Simulation summary

USi3 (uranium trisilicide) (#221), +1.5% (001) biaxial strain; r2SCAN; lowest optical phonon at the zone centre (negative if imaginary): 163.2 cm⁻¹
ScHfTaO6 (#163), -0.75% (0001) biaxial strain; PBEsol; volume: 11.9 Å³/atom
LiAuAl2Se4 (#121); r2SCAN; elastic constant C11: 71.85 GPa; elastic constant C12: 50.68 GPa; elastic constant C13: 41.07 GPa; elastic constant C33: 69.71 GPa; elastic constant C44: -6.77 GPa
Tl2CdSiS4 (I-42m), on the lattice of Tl2CdGeS4; MACE-MPA-0 (machine-learned potential); elastic constant C44: 6.35 GPa; Poisson's ratio (Hill average): 0.330; longitudinal speed of sound in a polycrystal: 2.693 km/s; transverse speed of sound in a polycrystal: 1.357 km/s; elastic Debye temperature: 152.3 K
Si8Ge3C3Sn2 (#6), P = 1.5 GPa; PBEsol; density of states within about 0.4 eV of the Fermi level: 0.147 states/eV per atom
SrCuS2 (P4/mmm); r2SCAN; formation energy: -1.24 eV/atom
BePb3Te3S (R3m); HSE06; calculated band gap: 1.06 eV
Ge7Si4C3 (#160), +0.8% (0001) biaxial strain; PET-OMat-S (machine-learned potential); volume: 17.7 Å³/atom
CdHfO3 (cadmium hafnate) (#148); mBJ; calculated band gap: 4.96 eV
AgMnO2 (#2); r2SCAN; elastic Debye temperature: 335.8 K
Mg8SSe7 (P3m1), -3% biaxial strain in the (0001) plane; evGW0@r²SCAN; calculated band gap: 4.44 eV
BaSiSb2O8 (#12); DD-r²SCANH; calculated smallest direct gap: 5.323 eV